DFT results

## monoclinic CdCuGaS3 (space group Cm), +3% (001) biaxial strain
PBE0 results
calculated smallest valence-to-conduction band gap at the same k-point: 2.025 eV

## tetragonal HfN2Zn (space group I4_1/amd)
HSE06 results
calculated smallest valence-to-conduction band gap at the same k-point: 2.848 eV

## monoclinic Pb3S2Se (space group C2/c), -2.4% (001) biaxial strain, out-of-plane dimension fixed
r2SCAN+rVV10 results
calculated smallest valence-to-conduction band gap at the same k-point: 0.388 eV

## KBiF4 (space group I41/amd)
HSE06 results
calculated smallest valence-to-conduction band gap at the same k-point: 6.199 eV
direction-averaged hole mass m_h (harmonic mean): 2.609 mₑ
Hill-averaged shear modulus G_H: 25.72 GPa
isotropic Young's modulus in the Voigt–Reuss–Hill (VRH) scheme: 68.03 GPa
elastic stiffness c11: 91.12 GPa
elastic stiffness c12: 45.09 GPa